GGA-PBEsol run on orthorhombic Pb₂Sn₂CaS₅ [Imm2] (remark: doubtful: the gap is so narrow that the bands may be inverted) finished: directionally averaged hole effective mass (harmonic mean) = 0.177 mₑ
WC run on orthorhombic ordered K₀.₇₅Na₀.₂₅Cl [Cmmm] finished: directionally averaged hole effective mass (harmonic mean) = 1.567 mₑ
r²SCAN run on cubic Ba₄Po₃Te [Pm3̄m] finished: directionally averaged hole effective mass (harmonic mean) = 0.362 mₑ, highest zone-center phonon frequency of the computed cell = 91.33 cm⁻¹, formation energy referenced to the Fm3̄m phases of BaPo and BaTe = 2.873 meV per atom
r²SCAN run on Na2Ca2SbBi [P4mm] (remark: doubtful) finished: directionally averaged hole effective mass (harmonic mean) = 1.238 mₑ
r²SCAN+rVV10 run on monoclinic ordered WS₁.₅Te₀.₅ [Pm] finished: directionally averaged hole effective mass (harmonic mean) = 0.849 mₑ
TASK run on orthorhombic ordered BaMg₁.₅Cd₀.₅Sb₂ [C222] finished: directionally averaged hole effective mass (harmonic mean) = 0.368 mₑ
r²SCAN+D3(BJ) run on monoclinic Al₂InSeS₂ [C2/m] finished: directionally averaged hole effective mass (harmonic mean) = 1.445 mₑ, highest zone-center phonon frequency of the computed cell = 479.1 cm⁻¹, formation energy referenced to the C2/m phases of InAl₂S₃ and InAl₂Se₃ = -4.237 meV per atom
TASK run on Ba2SbH [P4/nmm] finished: directionally averaged hole effective mass (harmonic mean) = 0.435 mₑ
GGA-PBEsol run on ScSbO4 [C2/m] (remark: doubtful) finished: directionally averaged hole effective mass (harmonic mean) = 3.784 mₑ
GGA-PBEsol run on tetragonal Al₂CO [I4̄2d] finished: directionally averaged hole effective mass (harmonic mean) = 1.274 mₑ, isotropic shear modulus μ (Hill approximation) = 77.97 GPa, VRH Young's modulus = 201.2 GPa, elastic constant C11 = 197.3 GPa, elastic constant C12 = 148.3 GPa
rev-vdW-DF2 run on monoclinic AuK₄ICl₂ [P2/m] (remark: doubtful) finished: directionally averaged hole effective mass (harmonic mean) = 1.449 mₑ
MS-B86bl run on triclinic Ga₄Pb₃BaO₁₀ [P1] (remark: doubtful) finished: directionally averaged hole effective mass (harmonic mean) = 2.522 mₑ
AM05 run on trigonal CsSbTeO₆ [P312] finished: directionally averaged hole effective mass (harmonic mean) = 2.739 mₑ
SOGGA run on K5H4Cl [Immm] (remark: doubtful) finished: directionally averaged hole effective mass (harmonic mean) = 2.149 mₑ
TASK run on cubic SrBaGe [F4̄3m] (remark: doubtful) finished: directionally averaged hole effective mass (harmonic mean) = 0.789 mₑ
r²SCAN+D3(BJ)-ATM run on orthorhombic Al₆InP₇ [Imm2] finished: directionally averaged hole effective mass (harmonic mean) = 0.453 mₑ
r²SCAN+rVV10 run on triclinic ordered CaSi₀.₅Ge₁.₅O₅ [P1̄] finished: directionally averaged hole effective mass (harmonic mean) = 2.609 mₑ, formation energy referenced to the C2/c phases of CaGe₂O₅ and CaSi₂O₅ = 25.68 meV per atom
GGA-PBEsol run on tetragonal RbHCl₂ [I4/mcm] (remark: doubtful) finished: directionally averaged hole effective mass (harmonic mean) = 1.471 mₑ
GGA-PBEsol run on tetragonal In₂MgGeN₄ [I4̄2m] finished: directionally averaged hole effective mass (harmonic mean) = 0.271 mₑ, isotropic shear modulus μ (Hill approximation) = 65.22 GPa, VRH Young's modulus = 169.9 GPa, elastic constant C11 = 202.9 GPa, elastic constant C12 = 110.2 GPa
GGA-PBEsol run on monoclinic ordered CaSn₀.₅Ge₀.₅S₂ [P2/m] finished: directionally averaged hole effective mass (harmonic mean) = 0.344 mₑ, isotropic shear modulus μ (Hill approximation) = 37.34 GPa, VRH Young's modulus = 93.64 GPa, Hill-averaged Poisson ratio = 0.254, isotropic aggregate VP = 5.519 km/s
GGA-PBEsol run on YInSe2 [R3m] (remark: doubtful: the gap is so narrow that the bands may be inverted) finished: directionally averaged hole effective mass (harmonic mean) = 0.211 mₑ
rev-vdW-DF2 run on rhombohedral ordered GeSe₀.₅Te₀.₅ [R3m] (remark: doubtful: the gap is so narrow that the bands may be inverted) finished: directionally averaged hole effective mass (harmonic mean) = 0.303 mₑ
r²SCAN run on rhombohedral HgSiF₆ [R3̄] finished: directionally averaged hole effective mass (harmonic mean) = 2.660 mₑ, isotropic shear modulus μ (Hill approximation) = 15.46 GPa, VRH Young's modulus = 39.98 GPa, elastic constant C11 = 53.37 GPa, elastic constant C12 = 11.19 GPa
GGA-PBEsol run on Y4Te3SeS3 [C2] (remark: doubtful) finished: directionally averaged hole effective mass (harmonic mean) = 0.534 mₑ
GGA-PBEsol run on HgP2 [Pna21] finished: directionally averaged hole effective mass (harmonic mean) = 0.421 mₑ, isotropic shear modulus μ (Hill approximation) = 32.32 GPa, VRH Young's modulus = 83.24 GPa, Hill-averaged Poisson ratio = 0.288, isotropic aggregate VP = 4.112 km/s
LDA run on monoclinic In₂ScAg₃Te₆ [C2] finished: directionally averaged hole effective mass (harmonic mean) = 0.317 mₑ
GGA-PBEsol run on monoclinic NbSrF₇ [P2₁/m] finished: directionally averaged hole effective mass (harmonic mean) = 3.953 mₑ, isotropic shear modulus μ (Hill approximation) = 26.98 GPa, VRH Young's modulus = 69.41 GPa, highest zone-center phonon frequency of the computed cell = 635.1 cm⁻¹, Hill-averaged Poisson ratio = 0.286, isotropic aggregate VP = 4.513 km/s
r²SCAN run on LiYPtSi [F-43m] finished: directionally averaged hole effective mass (harmonic mean) = 0.255 mₑ
TASK run on monoclinic WCa₂O₅ [C2] (remark: doubtful) finished: directionally averaged hole effective mass (harmonic mean) = 2.605 mₑ
HSE run on Ru4As6BiP [Cm] (remark: doubtful) finished: directionally averaged hole effective mass (harmonic mean) = 0.260 mₑ
r²SCAN+rVV10+SOC run on cubic MgPo [F4̄3m] finished: directionally averaged hole effective mass (harmonic mean) = 0.172 mₑ
GGA-PBEsol run on tetragonal Zn₄Hg₃S₇ [I4̄m2] finished: directionally averaged hole effective mass (harmonic mean) = 0.205 mₑ, isotropic shear modulus μ (Hill approximation) = 24.49 GPa, VRH Young's modulus = 65.82 GPa, elastic constant C11 = 109.0 GPa, elastic constant C12 = 38.94 GPa